Computed values

Compound; System; Theory; Remark; Barrier to diffuse 10 Å from its lowest-energy site [eV]
an extra Cu atom in amorphous MgSiO3; charge 0, mean over cells; DD-PBE0 on r2SCAN geometries; "not checked against measurements; a learned potential made the glass"; 1.86
added Co atom in a-HfSiO₄; charge 0, mean over cells; r2SCAN+rVV10 on r2SCAN geometries; "not checked against measurements; a learned potential made the glass; charge or spin leaves the guest in some cells; an electronic state is unsure"; 1.33
interstitial Pb atom in amorphous hydrogenated silicon carbonitride, a-SiCN:H, containing 39 at.% H; charge 0, mean over cells; r2SCAN+rVV10 on r2SCAN geometries; "not checked against measurements; the glass is a bond-switching model; a lower path may be missing; charge or spin leaves the guest in some cells; an electronic state is unsure"; 2.92
one Mo interstitial in FSG (SiOF) with 7% F; charge 0, mean over cells; PBEsol on r2SCAN geometries; "not checked against measurements; the glass is a bond-switching model; a saddle is unconfirmed"; 2.29
Ba interstitial in carbon-doped oxide (SiCOH) with CH3:Si = 2:3; charge +2, mean over cells; HSE06 on r2SCAN geometries; "not checked against measurements; the glass is a bond-switching model; a saddle is unconfirmed"; 1.70
added Rh atom in a-HfSiO₄; charge +1, mean over cells; DFT-r2SCAN; "not checked against measurements; a learned potential made the glass"; 1.16
added Cs atom in a-SiO₂; charge +1, mean over cells; r2SCAN+rVV10 on r2SCAN geometries; "the same calculation in r2SCAN missed its lab check; a learned potential made the glass"; 1.83
extra Na atom in organosilicate glass (SiCOH) with one methyl group to three Si; charge +1, mean over cells; DFT-r2SCAN; "not checked against measurements; the glass is a bond-switching model"; 0.60
additional lithium atom in an a-C:H matrix with 36 atomic percent hydrogen; charge +1, mean over cells; PBEsol on r2SCAN geometries; "not checked against measurements; the glass is a bond-switching model"; 1.07
added Ru atom in a-ZrO₂; charge +2, mean over cells; PBEsol on r2SCAN geometries; "not checked against measurements; a learned potential made the glass; an electronic state is unsure; a lower path may be missing"; 3.33
added Cu atom in a-HfO₂; charge +1, mean over cells; PBEsol on r2SCAN geometries; "not checked against measurements; a learned potential made the glass; a lower path may be missing"; 2.04
single Zn impurity atom in a bond-switched amorphous SiO₂ network at ordinary density; charge 0, mean over cells; r2SCAN+rVV10 on r2SCAN geometries; "not checked against measurements; the glass is a bond-switching model"; 1.00
added Li atom in a-In₂O₃; charge +1, mean over cells; r2SCAN+rVV10 on r2SCAN geometries; "not checked against measurements; a learned potential made the glass"; 1.41
extra copper atom in a low-density model of amorphous SiO₂; charge +1, mean over cells; PBEsol on r2SCAN geometries; "not checked against measurements; the glass is a bond-switching model"; 0.79
added Sr atom in a-SiO₂; charge +2, mean over cells; DD-PBE0 on r2SCAN geometries; "not checked against measurements; a learned potential made the glass"; 1.09
a-SiO₂ (1 OH : 6 Si) with a single La interstitial; charge +1, mean over cells; HSE06 on r2SCAN geometries; "not checked against measurements; the glass is a bond-switching model; a saddle is unconfirmed; a lower path may be missing"; 5.23
isolated Mg atom dissolved in compacted a-SiO₂; charge +2, mean over cells; HSE06 on r2SCAN geometries; "not checked against measurements; the glass is a bond-switching model"; 1.25
added Ir atom in a-HfSiO₄; charge 0, mean over cells; PBEsol on r2SCAN geometries; "not checked against measurements; a learned potential made the glass"; 2.25
added Cu atom in a-Si₂N₂O; charge 0, mean over cells; HSE06 on r2SCAN geometries; "not checked against measurements; a learned potential made the glass; charge or spin leaves the guest in some cells; the guest binds to a flaw of the glass in some cells"; 1.83
isolated Li atom dissolved in a-SiOₓ of composition x = 1.5; charge +1, mean over cells; r2SCAN+rVV10 on r2SCAN geometries; "not checked against measurements; the glass is a bond-switching model"; 0.59
added La atom in a-Ga₂O₃; charge +3, mean over cells; HSE06 on r2SCAN geometries; "not checked against measurements; a learned potential made the glass"; 4.55
added Ir atom in a-Si₃N₄; charge 0, mean over cells; HSE06 on r2SCAN geometries; "not checked against measurements; a learned potential made the glass; the guest binds to a flaw of the glass in some cells"; 3.88
interstitial K atom in amorphous hydrogenated silicon carbonitride, a-SiCN:H, containing 21 at.% H; charge +1, mean over cells; PBEsol on r2SCAN geometries; "not checked against measurements; the glass is a bond-switching model; the guest binds to a flaw of the glass in some cells; a lower path may be missing"; 2.46
an extra Li atom in amorphous Y2Si2O7; charge +1, mean over cells; r2SCAN+rVV10 on r2SCAN geometries; "not checked against measurements; a learned potential made the glass"; 1.52